Ba5Ru3O12 [No. 62] was studied in r2SCAN, where its electrons per atom (filled shells, Ba 5p) equals 5.9, its band centre from the valence band top (filled shells, Ba 5p) equals -12.27 eV, its electrons per atom (filled shells, Ru 4d) equals 5.7, its band centre from the valence band top (filled shells, Ru 4d) equals -4.64 eV, its electrons per atom (filled shells, O 2p) equals 5.0 and its band centre from the valence band top (filled shells, O 2p) equals -3.60 eV.
Cs3CeY3Se8 [No. 166] was studied in r2SCAN+rVV10, where its electrons per atom (filled shells, Se 4p) equals 4.8 and its band centre from the valence band top (filled shells, Se 4p) equals -1.32 eV.
Y2Fe2Si2B [C2/m] was studied in r2SCAN, where its electrons per atom (filled shells, B 2p) equals 2.5 and its band centre from the Fermi level (filled shells, B 2p) equals -2.61 eV.
Within r2SCAN+rVV10, C13H13NO6 [P-1] is found to have an electrons per atom (filled shells, N 2p) of 1.9 and a band centre from the valence band top (filled shells, N 2p) of -7.83 eV.
Within r2SCAN, LaRh2GaSb [No. 129] is found to have an electrons per atom (filled shells, Sb 5p) of 3.3 and a band centre from the Fermi level (filled shells, Sb 5p) of -3.90 eV.
Within r2SCAN+rVV10, SrLaPd2Sb2 [No. 194] is found to have an electrons per atom (filled shells, Sb 5s) of 1.6, a band centre from the Fermi level (filled shells, Sb 5s) of -9.35 eV, an electrons per atom (filled shells, Sb 5p) of 3.9 and a band centre from the Fermi level (filled shells, Sb 5p) of -2.37 eV.
Within r2SCAN, BaHf4(PO4)6 [R-3] is found to have an electrons per atom (filled shells, O 2p) of 5.0 and a band centre from the valence band top (filled shells, O 2p) of -2.57 eV.
Rb2GeCl4F2 [No. 12] was studied in r2SCAN+rVV10, where its electrons per atom (filled shells, Cl 3p) equals 5.5, its band centre from the valence band top (filled shells, Cl 3p) equals -1.43 eV, its electrons per atom (filled shells, F 2p) equals 5.6 and its band centre from the valence band top (filled shells, F 2p) equals -3.30 eV.
YAgSn3 [No. 57] was studied in r2SCAN, where its electrons per atom (filled shells, Y 4d) equals 2.3, its band centre from the Fermi level (filled shells, Y 4d) equals -2.15 eV, its electrons per atom (filled shells, Ag 4d) equals 9.8, its band centre from the Fermi level (filled shells, Ag 4d) equals -5.29 eV, its electrons per atom (filled shells, Sn 5s) equals 1.5 and its band centre from the Fermi level (filled shells, Sn 5s) equals -7.14 eV.
SrPd2S3 [No. 92] was studied in r2SCAN, where its electrons per atom (filled shells, Pd 4d) equals 8.9, its band centre from the valence band top (filled shells, Pd 4d) equals -2.54 eV, its electrons per atom (filled shells, S 3p) equals 4.8 and its band centre from the valence band top (filled shells, S 3p) equals -2.79 eV.
Within r2SCAN, Zr2CoPdCu [No. 11] is found to have an electrons per atom (filled shells, Cu 3d) of 9.7 and a band centre from the Fermi level (filled shells, Cu 3d) of -3.00 eV.
Within r2SCAN, TlSCN [No. 57] is found to have an electrons per atom (filled shells, N 2p) of 3.6, a band centre from the valence band top (filled shells, N 2p) of -3.79 eV, an electrons per atom (filled shells, S 3p) of 4.2 and a band centre from the valence band top (filled shells, S 3p) of -2.74 eV.
YMgAgCd [No. 216] was studied in r2SCAN, where its electrons per atom (filled shells, Y 4d) equals 2.8, its band centre from the Fermi level (filled shells, Y 4d) equals -1.62 eV, its electrons per atom (filled shells, Ag 4d) equals 9.8, its band centre from the Fermi level (filled shells, Ag 4d) equals -4.96 eV, its electrons per atom (filled shells, Cd 4d) equals 9.9 and its band centre from the Fermi level (filled shells, Cd 4d) equals -9.07 eV.
MgSn3 [No. 194] was studied in r2SCAN, where its electrons per atom (filled shells, Sn 5s) equals 1.7, its band centre from the Fermi level (filled shells, Sn 5s) equals -6.68 eV, its electrons per atom (filled shells, Sn 5p) equals 2.6 and its band centre from the Fermi level (filled shells, Sn 5p) equals -3.30 eV.
Within r2SCAN, Ti2NiIr2AgAl2 [No. 115] is found to have an electrons per atom (filled shells, Ag 4d) of 9.7, a band centre from the Fermi level (filled shells, Ag 4d) of -6.08 eV, an electrons per atom (filled shells, Al 3p) of 2.6 and a band centre from the Fermi level (filled shells, Al 3p) of -4.04 eV.
Within r2SCAN+rVV10, C10H8Br2Cl2CuN2 [P21/c] is found to have an electrons per atom (filled shells, N 2p) of 3.5, a band centre from the valence band top (filled shells, N 2p) of -5.32 eV, an electrons per atom (filled shells, H 1s) of 0.7, a band centre from the valence band top (filled shells, H 1s) of -6.46 eV, an electrons per atom (filled shells, Cu 3d) of 9.3 and a band centre from the valence band top (filled shells, Cu 3d) of -2.12 eV.
Within r2SCAN, perovskite NaSbO3 [No. 62] is found to have an electrons per atom (filled shells, Sb 5s) of 0.6, a band centre from the valence band top (filled shells, Sb 5s) of -8.20 eV, an electrons per atom (filled shells, Sb 5p) of 1.1, a band centre from the valence band top (filled shells, Sb 5p) of -4.77 eV, an electrons per atom (filled shells, O 2p) of 5.1 and a band centre from the valence band top (filled shells, O 2p) of -2.00 eV.
Pd5Zn2As [No. 55] was studied in r2SCAN, where its electrons per atom (filled shells, Pd 4d) equals 9.4, its band centre from the Fermi level (filled shells, Pd 4d) equals -3.28 eV, its electrons per atom (filled shells, Zn 3d) equals 10, its band centre from the Fermi level (filled shells, Zn 3d) equals -7.46 eV, its electrons per atom (filled shells, As 4s) equals 1.6 and its band centre from the Fermi level (filled shells, As 4s) equals -12.32 eV.
In5GaI6 [No. 12] was studied in r2SCAN+rVV10, where its electrons per atom (filled shells, In 5s) equals 1.9, its band centre from the valence band top (filled shells, In 5s) equals -3.50 eV, its electrons per atom (filled shells, In 5p) equals 1.0, its electrons per atom (filled shells, Ga 4s) equals 2.0, its band centre from the valence band top (filled shells, Ga 4s) equals -4.37 eV and its electrons per atom (filled shells, Ga 4p) equals 1.1.
Within r2SCAN+rVV10, Cs3LaPu2Te6 [No. 12] is found to have an electrons per atom (filled shells, Cs 5p) of 6.0, a band centre from the valence band top (filled shells, Cs 5p) of -8.71 eV, an electrons per atom (filled shells, La 5d) of 1.8, an electrons per atom (filled shells, La 4f) of 0.2, a band centre from the valence band top (filled shells, La 4f) of -1.07 eV and an electrons per atom (filled shells, Pu 6d) of 2.0.
Within r2SCAN, NbPt2Cu [No. 123] is found to have an electrons per atom (filled shells, Nb 4d) of 4.1, a band centre from the Fermi level (filled shells, Nb 4d) of -2.80 eV, an electrons per atom (filled shells, Pt 5d) of 8.9, a band centre from the Fermi level (filled shells, Pt 5d) of -3.73 eV, an electrons per atom (filled shells, Cu 3d) of 9.7 and a band centre from the Fermi level (filled shells, Cu 3d) of -2.26 eV.
Within r2SCAN+U, Fe2Ti3P6O24Te [No. 1] is found to have an electrons per atom (filled shells, Fe 3d) of 6.1, a band centre from the valence band top (filled shells, Fe 3d) of -4.75 eV, an electrons per atom (filled shells, Ti 3d) of 2.0, a band centre from the valence band top (filled shells, Ti 3d) of -4.63 eV, an electrons per atom (filled shells, P 3p) of 1.0 and a band centre from the valence band top (filled shells, P 3p) of -7.68 eV.
Ba(H2PO4)2 [No. 56] was studied in r2SCAN, where its electrons per atom (filled shells, O 2p) equals 5.1 and its band centre from the valence band top (filled shells, O 2p) equals -2.59 eV.
ScIrPdGa [No. 216] was studied in r2SCAN, where its electrons per atom (filled shells, Sc 3d) equals 1.8, its band centre from the Fermi level (filled shells, Sc 3d) equals -3.06 eV, its electrons per atom (filled shells, Ir 5d) equals 8.1, its band centre from the Fermi level (filled shells, Ir 5d) equals -2.87 eV, its electrons per atom (filled shells, Pd 4d) equals 9.3 and its band centre from the Fermi level (filled shells, Pd 4d) equals -3.80 eV.
Within r2SCAN, Y3Mg3Cu2Ga [No. 189] is found to have an electrons per atom (filled shells, Y 4d) of 2.3, a band centre from the Fermi level (filled shells, Y 4d) of -1.65 eV, an electrons per atom (filled shells, Cu 3d) of 9.7, a band centre from the Fermi level (filled shells, Cu 3d) of -3.09 eV, an electrons per atom (filled shells, Ga 4s) of 1.5 and a band centre from the Fermi level (filled shells, Ga 4s) of -6.55 eV.
C14H11Br2N3O2 [No. 2] was studied in r2SCAN+rVV10, where its electrons per atom (filled shells, N 2p) equals 3.3, its band centre from the valence band top (filled shells, N 2p) equals -4.02 eV, its electrons per atom (filled shells, Br 4p) equals 5.0 and its band centre from the valence band top (filled shells, Br 4p) equals -2.55 eV.
Sc4Co4Ge7 [No. 139] was studied in r2SCAN, where its electrons per atom (filled shells, Ge 4p) equals 3.0 and its band centre from the Fermi level (filled shells, Ge 4p) equals -3.44 eV.
Ti4CSb2N [No. 164] was studied in r2SCAN, where its electrons per atom (filled shells, Sb 5p) equals 3.5, its band centre from the Fermi level (filled shells, Sb 5p) equals -3.81 eV, its electrons per atom (filled shells, N 2p) equals 4.2 and its band centre from the Fermi level (filled shells, N 2p) equals -5.37 eV.
Ni2Mn3W(PO4)6 [No. 1] was studied in r2SCAN+U, where its electrons per atom (filled shells, P 3p) equals 1.0, its band centre from the valence band top (filled shells, P 3p) equals -6.75 eV, its electrons per atom (filled shells, O 2p) equals 5.0 and its band centre from the valence band top (filled shells, O 2p) equals -4.73 eV.
Within r2SCAN+rVV10, Ag5Cl7 [No. 2] is found to have an electrons per atom (filled shells, Ag 4d) of 9.7, a band centre from the Fermi level (filled shells, Ag 4d) of -2.70 eV, an electrons per atom (filled shells, Cl 3p) of 5.5 and a band centre from the Fermi level (filled shells, Cl 3p) of -3.06 eV.
Within r2SCAN+rVV10, Ba5GeBr5 [No. 12] is found to have an electrons per atom (filled shells, Ba 5p) of 5.9, a band centre from the Fermi level (filled shells, Ba 5p) of -14.99 eV, an electrons per atom (filled shells, Ge 4s) of 1.7, a band centre from the Fermi level (filled shells, Ge 4s) of -7.51 eV, an electrons per atom (filled shells, Ge 4p) of 4.5 and a band centre from the Fermi level (filled shells, Ge 4p) of -1.31 eV.
Within r2SCAN, Tl2CaOsO6 [No. 12] is found to have an electrons per atom (filled shells, O 2p) of 4.8 and a band centre from the valence band top (filled shells, O 2p) of -3.04 eV.